Calculations on RbIrSbO₆ in P312 (+5.4% shear strain between [11-20] and [0001]) with HSE yield a net magnetization of 0.33 μB per atom. With HSE, we obtain for Tl₂CrFCl₃ in Immm a net magnetization of 0.57 μB per atom. With GAM, we obtain for PtSn2V2S10 in P-3m1 a net magnetization of 0.14 μB per atom. Calculations on CoPd₄Zn in P4/mmm (at 12 GPa) with r²SCAN (remark: doubtful: the cells may be in different spin or electronic states, so their differences needn't come from the stated change) yield a net magnetization of 0.46 μB per atom. With GGA-PBEsol, we obtain for Fe5Pt2PdNi2 in P4/mmm a net magnetization of 1.61 μB per atom. With HSE, we obtain for YFe₂Ge₂ in I4/mmm (on the lattice of YPt2Ge2) a net magnetization of 1.16 μB per atom. Calculations on LiOsI6 in R-3m (at 1 GPa) with MGGAC (remark: doubtful: the cells may be in different spin or electronic states, so their differences needn't come from the stated change) yield a net magnetization of 0.38 μB per atom. Calculations on Co₃Al₄ in I4/mmm (+1.5% biaxial strain in the (001) plane) with r²SCAN yield a net magnetization of 0.52 μB per atom. With BEEF-vdW, we obtain for RuI₃ in P3̄1m a net magnetization of 0.25 μB per atom. Calculations on Co₅AgCu in I4mm with GGA-PBEsol yield a net magnetization of 1.16 μB per atom. With optB88-vdW, we obtain for ZrMnO₄ in P2₁/c a net magnetization of 0.00 μB per atom. Calculations on MoCo₃Si₂ in P4/mmm (on the lattice of MoRu3Si2) with LDA yield a net magnetization of 0.24 μB per atom. Calculations on CoOF in P4₁2₁2 (spins parallel) with r²SCAN yield a net magnetization of 0.69 μB per atom. With r²SCAN, we obtain for Sr₂CrNbO₆ in C2/m (spins alternating (010) planes) a net magnetization of 0.00 μB per atom. Calculations on rock-salt NpBi with optB88-vdW yield a net magnetization of 1.99 μB per atom. Calculations on CsErCdTe3 in Cmcm (+1.5% uniaxial strain along [001]) with r²SCAN yield a net magnetization of 0.50 μB per atom. With SCAN+rVV10, we obtain for NpBi₂ in Cmce a net magnetization of 1.33 μB per atom. With HSE, we obtain for Fe₃N₂ in I4/mmm (spins ferromagnetic) a net magnetization of 2.12 μB per atom. Calculations on PuS in P63/mmc (started as wurtzite) with PBEsol+SOC yield a net magnetization of 2.71 μB per atom. With HSE, we obtain for Fe₃As₂O₈ in P1̄ (+2% biaxial strain in the (001) plane) a net magnetization of 0.92 μB per atom. With LDA, we obtain for SnHfReS₆ in P3m1 a net magnetization of 0.08 μB per atom. Calculations on Mn₃Cr₅Fe₃Si₅ in R3m (+3% biaxial strain in the (0001) plane) with r2SCAN+rVV10 (remark: doubtful) yield a net magnetization of 1.43 μB per atom. With r²SCAN, we obtain for Hf₅Mn₄Co in P4/mmm (on the lattice of Hf5Ru4Co) a net magnetization of 0.90 μB per atom. Calculations on VSnSe₃Te in Cm with rev-vdW-DF2 yield a net magnetization of 0.11 μB per atom. With GGA-PBEsol, we obtain for NbWCo₆ in P3̄m1 (on the lattice of NbWIr6) a net magnetization of 0.36 μB per atom. With MS-PBEl, we obtain for NpIr2Si2 in P4/nmm (+2.25% uniaxial strain along [001]) (remark: not the ground state) a net magnetization of 0.72 μB per atom. With GGA-PBEsol, we obtain for HfTa₂VO₈ in C222 (at 12 GPa) a net magnetization of 0.21 μB per atom. Calculations on D019 WCo3 in P63/mmc (+1.6% biaxial strain in the (10-10) plane) with LDA (remark: doubtful: the smearing may have much effect on the result) yield a net magnetization of 0.00 μB per atom. With optB86b-vdW, we obtain for Ti₃VCrN₅ in R3m a net magnetization of 0.20 μB per atom. With HSE, we obtain for CoGa2O6 in Pnnm a net magnetization of 0.33 μB per atom. Calculations on CuP₂MoSe₆ in C2/m with optPBE-vdW yield a net magnetization of 0.04 μB per atom. Calculations on Ta2Ag9Ni in I4/mmm (I4/mmm order with 67% unlike pairs) with EV93 (remark: doubtful: a missing or small moment may come from starting with too little spin, or none) yield a net magnetization of 0.00 μB per atom.